DFT results

Compound; Space group; Case; Theory; Remark; Result
Ta4Co5As5; I-4, #82; Se_{As} center, multiplicity 2, Wyckoff letter c, fractional position 0, 0.5, 0.25; HSE06 hybrid DFT; -; "(1+/0) level relative to the valence band maximum 1.83 eV; (1+/0) level's depth below the conduction band minimum 0.05 eV"
rock-salt ScN; -; O_{N} center; HSE06 hybrid DFT; further charges may be stable; "(1+/0) level relative to the valence band maximum 0.92 eV; (1+/0) level's depth below the conduction band minimum 0.00 eV"
Sm2O2(CN2); P-3m1, #164; Sm_{i} center; r2SCAN with HSE06 band edges; "further charges may be stable; 4f levels left out"; "(0/1−) level relative to the valence band maximum 4.20 eV; (0/1−) level's depth below the conduction band minimum 0.85 eV; (1−/3−) level relative to the valence band maximum 4.42 eV; (1−/3−) level's depth below the conduction band minimum 0.63 eV"
Sc11Nb3O24; P1, #1; Zr_{Sc} center, 1a position with (x, y, z) = (0.18, 0.36, 0.88); r2SCAN with HSE06 band edges; -; "(1+/0) level relative to the valence band maximum 3.94 eV; (1+/0) level's depth below the conduction band minimum 0.86 eV"
Ge4Se3S; P-1, #2; Va_{S} center; HSE06 hybrid DFT; -; "(2+/0) level relative to the valence band maximum 0.51 eV; (2+/0) level's depth below the conduction band minimum 0.95 eV; (0/1−) level relative to the valence band maximum 0.92 eV; (0/1−) level's depth below the conduction band minimum 0.55 eV; (1−/2−) level relative to the valence band maximum 0.97 eV; (1−/2−) level's depth below the conduction band minimum 0.50 eV"
Ga7AlSb8; F-43m, #216; C_{Sb} center, Wyckoff position 16e at (0.37, 0.37, 0.37); HSE06 hybrid DFT; -; "(0/1−) level relative to the valence band maximum 0.02 eV; (0/1−) level's depth below the conduction band minimum 0.91 eV"
zinc-blende GaSb; -; Zn_{Ga}–Va_{Sb} center; HSE06 hybrid DFT; the host may rearrange around Zn_Ga–v_Sb(-2); "(0/2−) level relative to the valence band maximum 0.55 eV; (0/2−) level's depth below the conduction band minimum 0.21 eV"
orthorhombic ZnSiN2; Pna2_1, #33; N_{Si} center; HSE06 hybrid DFT; -; "(1+/0) level relative to the valence band maximum 2.29 eV; (1+/0) level's depth below the conduction band minimum 2.55 eV; (0/1−) level relative to the valence band maximum 3.13 eV; (0/1−) level's depth below the conduction band minimum 1.70 eV; (1−/2−) level relative to the valence band maximum 4.08 eV; (1−/2−) level's depth below the conduction band minimum 0.76 eV"
wurtzite AlN; P63mc; C on N's site next to Hf on Al's site; PBE0; -; "(3+/1+) level relative to the valence band maximum 0.40 eV; (1+/0) level relative to the valence band maximum 1.42 eV; (0/1−) level relative to the valence band maximum 5.97 eV"
wurtzite GaN; -; Va_{Ga}–Va_{N} center; HSE06 hybrid DFT; a lower state of v_Ga–v_N(+2) may be missing; "(3+/2+) level relative to the valence band maximum 0.10 eV; (3+/2+) level's depth below the conduction band minimum 3.09 eV; (2+/1+) level relative to the valence band maximum 0.78 eV; (2+/1+) level's depth below the conduction band minimum 2.41 eV"
SbPS4; P-1, #2; Te_{Sb} center, Wyckoff 2i, at 0.14 0.98 0.34 in direct coordinates; r2SCAN+rVV10 with HSE06 band edges; -; "(1+/0) level relative to the valence band maximum 1.27 eV; (1+/0) level's depth below the conduction band minimum 1.48 eV; (0/1−) level relative to the valence band maximum 1.33 eV; (0/1−) level's depth below the conduction band minimum 1.41 eV"
GaAlO3; Pna2_1, #33; N_{O} center, 4a position with (x, y, z) = (0.02, 0.68, 0.06); HSE06 hybrid DFT; -; "(1+/0) level relative to the valence band maximum 1.23 eV; (1+/0) level's depth below the conduction band minimum 4.05 eV; (0/1−) level relative to the valence band maximum 1.95 eV; (0/1−) level's depth below the conduction band minimum 3.33 eV"
RbLiHfS3; Cmcm, #63; N_{S} center, at (0, 0.38, 0.54), Wyckoff 8f; DD-RSH-CAM; -; "(2+/1+) level relative to the valence band maximum 0.91 eV; (2+/1+) level's depth below the conduction band minimum 2.21 eV; (1+/1−) level relative to the valence band maximum 1.34 eV; (1+/1−) level's depth below the conduction band minimum 1.79 eV"
InAl2As3; Cc, #9; Va_{As} center, 4a position with (x, y, z) = (0.14, 0.09, 0.39); r2SCAN+rVV10 with HSE06 band edges; -; "(1+/0) level relative to the valence band maximum 0.96 eV; (1+/0) level's depth below the conduction band minimum 1.08 eV; (0/1−) level relative to the valence band maximum 1.00 eV; (0/1−) level's depth below the conduction band minimum 1.04 eV; (1−/2−) level relative to the valence band maximum 1.94 eV; (1−/2−) level's depth below the conduction band minimum 0.10 eV"
K2AgAs3Se6; P2_1/c, #14; N_{Se} center, Wyckoff position 4e at (0.22, 0.09, 0.92); HSE06 hybrid DFT; -; "(0/1−) level relative to the valence band maximum 0.55 eV; (0/1−) level's depth below the conduction band minimum 1.58 eV"
luzonite-type In3GaAs4; P-43m; As vacancy; DD-RSH-CAM; -; "(1+/0) level relative to the valence band maximum 0.66 eV; (1+/0) level's depth below the conduction band minimum 0.00 eV"
InGaZnO4; P2/m, #10; N_{O}–Va_{Ga} center, ordered alloy; PBE0; "the host may rearrange around N_O–v_Ga(+2); the host may rearrange around N_O–v_Ga(+1)"; (2+/1+) level relative to the valence band maximum 2.40 eV
smithsonite (ZnCO3); -; Li_{Zn} center; r2SCAN with HSE06 band edges; further charges may be stable; "(0/1−) level relative to the valence band maximum 0.99 eV; (0/1−) level's depth below the conduction band minimum 4.84 eV"
cristobalite-like GeSe2; I-42d, #122; O_{Se} center; r2SCAN+rVV10 with HSE06 band edges; -; "(0/2−) level relative to the valence band maximum 2.11 eV; (0/2−) level's depth below the conduction band minimum 0.26 eV"
HgCd2S3; Cc, #9; In_{Cd} center, 4a position with (x, y, z) = (0.5, 0.08, 0.5); HSE06 hybrid DFT; -; "(1+/0) level relative to the valence band maximum 1.51 eV; (1+/0) level's depth below the conduction band minimum 0.01 eV"
CaGeO3; P-1, #2; Va_{O} center, Wyckoff 2i, at 0.36 0.88 0.62 in direct coordinates; HSE06 hybrid DFT; further charges may be stable; "(2+/0) level relative to the valence band maximum 2.30 eV; (2+/0) level's depth below the conduction band minimum 2.93 eV"
Ag2CuAsO4; P1, #1; Sr_{Ag} center, 1a position with (x, y, z) = (0.17, 0.75, 0.53); DD-RSH-CAM; -; "(1+/0) level relative to the valence band maximum 1.53 eV; (1+/0) level's depth below the conduction band minimum 0.11 eV"
3R-WS2; -; Va_{S} center, 3a position with (x, y, z) = (0, 0, 0.42); r2SCAN+rVV10 with HSE06 band edges; -; "(0/1−) level relative to the valence band maximum 1.06 eV; (0/1−) level's depth below the conduction band minimum 0.55 eV"
Cd3ZnSe4; P-43m, #215; Li_{Zn} center; DD-RSH-CAM; -; "(1+/1−) level relative to the valence band maximum 0.31 eV; (1+/1−) level's depth below the conduction band minimum 1.90 eV"
Sr6SeS5; C2/m, #12; Va_{Se} center; r2SCAN+rVV10 with HSE06 band edges; further charges may be stable; "(2+/1+) level relative to the valence band maximum 1.52 eV; (2+/1+) level's depth below the conduction band minimum 1.83 eV; (1+/0) level relative to the valence band maximum 2.83 eV; (1+/0) level's depth below the conduction band minimum 0.52 eV"
Ba2InSbSe5; Cmc2_1, #36; Sb_{In} center; HSE06 hybrid DFT; "further charges may be stable; By its imaginary polar vibration the perfect crystal would distort at 0 K, and these numbers are for the undistorted form"; "(2+/1+) level relative to the valence band maximum 0.47 eV; (2+/1+) level's depth below the conduction band minimum 1.01 eV; (1+/0) level relative to the valence band maximum 0.53 eV; (1+/0) level's depth below the conduction band minimum 0.95 eV"
alpha-Al2O3; -; N_{O}–Y_{Al} center; r2SCAN meta-GGA; the host may rearrange around N_O–Y_Al(+3); (3+/1+) level relative to the valence band maximum 0.23 eV
BaAuSF; Cmme, #67; Au_{Ba} center; r2SCAN with HSE06 band edges; further charges may be stable; "(1−/2−) level relative to the valence band maximum 2.02 eV; (1−/2−) level's depth below the conduction band minimum 0.34 eV; (2−/3−) level relative to the valence band maximum 2.23 eV; (2−/3−) level's depth below the conduction band minimum 0.13 eV"
IrTe6Br3; R-3c, #167; H_{i} center; DD-RSH-CAM; -; "(1+/1−) level relative to the valence band maximum 1.41 eV; (1+/1−) level's depth below the conduction band minimum 0.32 eV"
LiTaO3; Pnma; interstitial Ta; r2SCAN with HSE06 band edges; From another starting structure this defect rearranged the whole cell, so a lower form exists, its energies are upper limits, and its levels may be wrong; "(2+/1+) level relative to the valence band maximum 3.42 eV; (2+/1+) level's depth below the conduction band minimum 0.82 eV"
Ag3Sn2Ge3P6; I-43m; C on P's site; DD-RSH-CAM; -; "(0/1−) level relative to the valence band maximum 0.02 eV; (0/1−) level's depth below the conduction band minimum 0.38 eV"
Sc2S3; Fddd, #70; P_{S} center, Wyckoff position 32h (0.12, 0.37, 0.21); r2SCAN with HSE06 band edges; further charges may be stable; "(3+/0) level relative to the valence band maximum 0.70 eV; (3+/0) level's depth below the conduction band minimum 1.29 eV; (0/1−) level relative to the valence band maximum 0.78 eV; (0/1−) level's depth below the conduction band minimum 1.21 eV"